r²SCAN predicts that Ba2Pd4AgIn3 (P-4m2) has a resistivity times mean free path along worst axis of 28.3 ×10⁻¹⁶ Ω m².